Simulation summary

Q: What does r2SCAN+D3(BJ) give for alpha-tetrathiafulvalene (C$_{6}$H$_{4}$S$_{4}$) in P2$_{1}$/c?
A: The minimum distance from H to its nearest neighbors is 1.080 Å and the longest H bond length in the first coordination shell is 1.081 Å.

Task: estimate the r2SCAN+D3(BJ) result for C$_{7}$H$_{8}$S in P2$_{1}$.
Answer: minimum distance from H to its nearest neighbors 1.082 Å and longest H bond length in the first coordination shell 1.349 Å

Q: What does r2SCAN+rVV10 give for C$_{10}$H$_{10}$Br$_{2}$N$_{2}$Pd in C2/m?
A: The minimum distance from H to its nearest neighbors is 1.083 Å and the longest H bond length in the first coordination shell is 1.085 Å.

Q: What does r2SCAN+D3(BJ) give for C$_{18}$H$_{10}$Cl$_{2}$N$_{2}$O$_{4}$ in P2$_{1}$/c (remark: doubtful: a label or description may not fit the structure that was computed)?
A: The minimum distance from H to its nearest neighbors is 1.080 Å and the longest H bond length in the first coordination shell is 1.084 Å.

Task: estimate the HSE06+D3 result for C$_{2}$H$_{12}$B$_{2}$N$_{2}$ in P2$_{1}$/c.
Answer: minimum distance from H to its nearest neighbors 1.020 Å and longest H bond length in the first coordination shell 1.226 Å

Q: What does r2SCAN+D3(BJ) give for C8H18N4O6 in P21/c?
A: The minimum distance from H to its nearest neighbors is 1.016 Å and the longest H bond length in the first coordination shell is 1.093 Å.